Within r2SCAN+rVV10, the reaction O-H* + TaCl5 → O-TaCl4* + HCl (first ligand exchange) on hydroxylated m-ZrO2(001) surface with 7.5 nm⁻² of bridging OH (1.07 nm² surface cell) (remark: this method missed its lab check on barriers; a higher saddle may lie on the way; a lower path may exist; the path ends above the lowest product, and the step's own rise may be far lower; the saddle may be that of another motion) is found to have a largest energy rise from any state to any later state along the reaction coordinate, including product desorption of 1.75 eV.

The reaction Ge-H* + SiH(NMe2)3 → Ge-SiH(NMe2)2* + HNMe2 (ligand exchange on a hydrogen-ended surface) on dimerized Ge(100)-(2×1), θ(H) = 1 ML, one H on every dimer atom (surface cell area 1.28 nm²) was studied in RPBE//r2SCAN+rVV10 (remark: not checked against measurements; includes a rearrangement after desorption), where its overall barrier height, largest energy difference between any state and a later, higher one, counting desorption equals 1.41 eV.

bulkward diffusion of O at C54-phase TiSi2(131) (Si/Ti termination) (axes a < b < c, the most weakly bound atom of an adsorbed layer of 5.4 O atoms/nm² (4 per cell), with the others left on the surface, from its most stable site on the surface to that up to 2.15 Å deep) was studied in rev-vdW-DF2 (remark: not checked against measurements; a lower route may have been missed; the saddle leads to a state with another adatom moved), where its overall energy barrier without zero-point correction equals 1.70 eV, its ZPE correction to the activation energy equals -0.02 eV and its pre-exponential factor at 300 °C equals 6e+12 s⁻¹.

migration of the O atom deeper into ZrSi2 at its Si-terminated (021) surface (axes c < a < b, the most weakly bound atom of an adsorbed layer of 4.9 O atoms/nm² (3 per cell), with the others left on the surface, from its most stable site up to 2.58 Å deep to that 2.58 to 5.16 Å deep) was studied in BEEF-vdW on rescaled rev-vdW-DF2 geometries (remark: not checked against measurements), where its overall energy barrier without zero-point correction equals 1.24 eV.

The etch step *In + *AsH2 + HBr(g) → *In-Br + AsH3(g) (HBr turning AsH2 into AsH3; once the site has reacted with 2 HBr) on clean InAs(110) surface (1.57 nm² supercell) was studied in r2SCAN+rVV10 (remark: not checked against measurements; a higher saddle may lie on the way; a lower path may exist; includes a rearrangement after desorption; the saddle covers only a later part of the step), where its overall activation barrier including desorption (largest uphill energy difference from any state to a later one) equals 0.54 eV.

Within rev-vdW-DF2//r2SCAN+rVV10, the reaction N-Ta(NtBu)(NEt2)2* + NH2 → N-Ta(NtBu)(NEt2)(NEtCHMe)* + NH3 (hydrogen abstraction by a radical; following N-H* + Ta(NtBu)(NEt2)3 → N-Ta(NtBu)(NEt2)2* + HNEt2; the grafted Ta is bonded to one N of the surface) on θ-TaN(0001), with a full layer of NH in the places of the next N (0.89 nm² cell) (remark: not checked against measurements; its electronic state is in doubt; the path ends above the lowest product, and the step's own rise may be far lower) is found to have an overall barrier height, largest energy difference between any state and a later, higher one, counting desorption of 0.16 eV.

inward transport of nitrogen atoms at the (10-11)-oriented ruthenium surface (weakest-bound N_ads of 7 per cell (10.6 atoms nm⁻²), starting in the first 2.15 Å below the surface and ending 2.15–4.3 Å below it, both at minimum-energy sites, coadsorbates staying on the surface) was studied in rev-vdW-DF2 (remark: not checked against measurements), where its overall energy barrier without zero-point correction equals 1.38 eV, its ZPE correction to the activation energy equals -0.03 eV and its pre-exponential factor at 300 °C equals 8.9e+12 s⁻¹.

The ligand transfer F* + SiCl(CH3)3 → Cl* + SiF(CH3)3, which hands Cl to a top Zn atom (originally bonded to 4 F and 1 O) on fluorinated wurtzite ZnO(10-10), with 11.9 F per nm² (1.34 nm² cell) was studied in ωB97M-V//r2SCAN+rVV10 (remark: r2SCAN+rVV10 missed its lab check on barriers; a more strongly bound state lies off this path; the surface is metastable, as it has a lower form), where its maximum energy climb along the path through desorption, from any state to a later one equals 0.65 eV.

The reaction SiH3(g) + Cl* → SiH3Cl(g) (abstraction by a radical) at a surface Sn atom next to Ge on Ge(001)-2x1:Cl (surface cell area 2.56 nm²) was studied in HSE06-D3(BJ)//r2SCAN+rVV10 (remark: r2SCAN+rVV10 missed its lab check on barriers; no saddle was found), where its overall barrier height, largest energy difference between any state and a later, higher one, counting desorption equals 0.37 eV.

outward migration of nitrogen at Nb(110) (areal density 1.6 N atoms/nm², from the strongest binding site no more than 2.15 Å below the surface to the strongest one on it) was studied in r2SCAN+rVV10 on rescaled rev-vdW-DF2 geometries (remark: the same calculation in rev-vdW-DF2 missed its lab check), where its overall energy barrier without zero-point correction equals 0.88 eV.

The etch step *AlF2 + *O + HF(g) + HF(g) → *AlF2-F + *O-H + HF(g) (HF splitting its H-F bond over AlF2 and O, with a second HF as the proton's relay) on amorphous Al2O3 slab carrying 7.2 F atoms per nm² of surface (initial coordination shell of the Al atom at the site: 2 F at 1.65 and 1.72 Å, 2 O at 1.79 and 1.82 Å, supercell area 1.11 nm²) was studied in RPBE//r2SCAN+rVV10 (remark: not checked against measurements; a better way to the gas may need less; a higher saddle may lie on the way; a lower path may exist; one patch of a glass that a learned potential made; one site of one small amorphous model; the barrier may be largely the molecule's release from another site; the surface is metastable, as it has a lower form), where its overall activation barrier including desorption (largest uphill energy difference from any state to a later one) equals 1.43 eV.

Within RPBE//r2SCAN+rVV10, the etch step (*Si)(*SiH)2SiH → the surface without it + SiH2(g) (SiH2 leaving, with its neighbour's H) on Si(110):H (1 H per top Si) (1.25 nm² supercell) (remark: r2SCAN+rVV10 missed its lab check on barriers; a spin crossing wasn't calculated; for the first to leave a perfect terrace; the products lie above the transition state; the saddle covers only part of the step) is found to have an overall activation barrier including desorption (largest uphill energy difference from any state to a later one) of 4.64 eV.

inward transport of sulfur atoms at the (0001)-oriented titanium surface (S at 1.9 at./nm², from its strongest binding site on the surface to its strongest within 2.15 Å below it) was studied in r2SCAN+rVV10 on rescaled rev-vdW-DF2 geometries (remark: not checked against measurements; magnetic, but relaxed without spin; a whole plane shifted sideways, so it may depend on the slab's size), where its overall energy barrier without zero-point correction equals 1.63 eV.

outward F diffusion at NiAl(100) (Al-terminated) (areal density 1.5 F atoms/nm², from the strongest binding site no more than 2.15 Å below the surface to the strongest one on it) was studied in RPBE on rescaled rev-vdW-DF2 geometries (remark: not checked against measurements), where its overall energy barrier without zero-point correction equals 0.57 eV.

The ligand transfer Cl* + BBr3 → Br* + BClBr2, which hands Br to a top Cu atom (originally bonded to 3 Cl) on (110) CuCl surface (surface unit cell of 1.60 nm²) was studied in HSE06-D3(BJ)//r2SCAN+rVV10 (remark: r2SCAN+rVV10 missed its lab check on barriers; includes a rearrangement after desorption; the ligand ends on another atom; the whole slab distorted, so it may not be the real surface), where its maximum energy climb along the path through desorption, from any state to a later one equals 0.74 eV.

The ligand transfer Cl* + HI → I* + HCl, which hands I to a top Hf atom (originally bonded to 4 O and 3 Cl) on chlorinated (-111)-oriented slab of monoclinic HfO2 with 9.2 × 10¹⁴ chlorine atoms per cm² (surface unit cell of 1.31 nm²) was studied in rev-vdW-DF2//r2SCAN+rVV10 (remark: r2SCAN+rVV10 missed its lab check on barriers; a lower path may exist; includes the strain of a crowded layer; the product has a lower form; the saddle may be that of another motion), where its maximum energy climb along the path through desorption, from any state to a later one equals 1.75 eV.